Calculated properties

Compound & Space group & System & Theory & Remark & Result \\
\hline
atomic O adsorbed on Mo(321) precovered with 10.8 O per nm² & - & 1.67 nm² cell & optB88-vdW//rev-vdW-DF2 & the same calculation in rev-vdW-DF2 missed its lab check on clean surfaces; the clean surface's cell may differ in width & change in adsorption energy from the clean surface (positive if weaker) 0.60 eV \\
zinc-blende GaAs & F-43m & Pd on Ga's site, charge -1, spin 1, about C3v symmetry, nucleus: Ga with 4 As at 2.45 to 2.47 Å, 3.95 Å from the atom with the most spin, mean of 6 alike & hybrid DFT (HSE06) & the ground state is unsure; sensitive to the k-mesh & net spin on the atom (in its Voronoi cell) 0.024 electrons; net s spin on the atom (in its PAW sphere) 0.003 electrons; net p spin on the atom (in its PAW sphere) 0.009 electrons; net d spin on the atom (in its PAW sphere) 0.007 electrons \\
gas-phase reaction [Ca(NH2)2]2 → 2 Ca(NH2)2 & - & - & a collision-limit estimate on ωB97M(2)//PBE0-D3(BJ) & not checked against measurements & log10 of an upper bound on the high-pressure rate constant in s⁻¹ (200 °C) -14.3; log10 of an upper bound on the high-pressure rate constant in s⁻¹ (300 °C) -8.5; log10 of an upper bound on the high-pressure rate constant in s⁻¹ (400 °C) -4.5 \\
Ge (germanium) & - & Ga-vacancy complex, at the measured lattice, charge 0, spin 1/2, about Cs symmetry, nucleus: Ge with 4 Ge at 2.45 to 2.46 Å, 6.29 Å from the atom with the most spin, mean of 2 alike & r2SCAN on HSE06 geometries & sensitive to the k-mesh; rough, as it's sensitive to the k-mesh; the isotropic part lacks core polarization & isotropic ⁷³Ge hyperfine coupling a -7.65 MHz; axial ⁷³Ge hyperfine coupling b (A∥ = a + 2b) -0.97 MHz \\
MFM capacitor at V = 0 (film: Pca21 Hf$_{0.5}$Zr$_{0.5}$O$_2$ (111), both electrodes: Ru (0001)) & - & 6 cation planes thick, ordered alloy, hcp Ru strained to fit the film, abrupt single-domain model, polarization counted from cubic fluorite, with Ta in place of the metal of the electrode's first plane at its top interface, at the bottom electrode & LDA on r2SCAN+rVV10 geometries & the same calculation in r2SCAN+rVV10 missed its lab check; an electrode reconstructed; includes any change in the interface's bonding & change in the electron barrier on polarization switching (pointing away from the electrode minus toward it) -0.25 eV \\
β-gallium oxide & C2/m & pair made of a Mg substitutional on Ga and a Mg substitutional on Ga, charge +1, spin 3/2, on the Ga site with 6 O at a mean 2.00 Å and the Ga site with 6 O at a mean 2.00 Å, about C1 symmetry, nucleus: O with 3 Ga at 1.89 to 2.01 Å, 4.05 Å from the atom with the most spin & PBEsol on HSE06 geometries & - & isotropic ¹⁷O hyperfine coupling a -11.3 MHz; axial ¹⁷O hyperfine coupling b (A∥ = a + 2b) -14.5 MHz; quadrupole coupling eQVzz/h of ¹⁷O -0.24 MHz; net spin on the atom (in its Voronoi cell) 0.279 electrons \\
bare Cu$_2$O(111) surface & - & surface Cu atom (bonded to O, and to O of the adsorbate; 0.6 Å below the adsorbate-free surface's top heavy atom) beside reacted CF3COOH (split into C2F3O2 (on Cu) and H (on O)), at a coverage of 0.81/nm² & HSE06 ΔSCF on r2SCAN+rVV10 geometries & its lab check passed, but had no case like this; another termination may be more stable; the surface is metastable, as it has a lower form; includes a rearrangement of the slab; its calibration, in a metal, may not carry over; other products may be lower; less sure for a transition metal in a compound & core-level Cu 2p3/2 binding energy (from the vacuum level of the adsorbate-free surface, calibrated to one measured line) 937.64 eV \\
fluorite ceria & - & interstitial Pd & DFT (r2SCAN) & the spin is unsure; a lower state may be missing & unpaired electrons (charge +4) 0.0; unpaired electrons (charge +3) 1; unpaired electrons (charge +2) 0.0; unpaired electrons (charge +1) 1; unpaired electrons (charge 0) 0.0; unpaired electrons (charge -1) 1 \\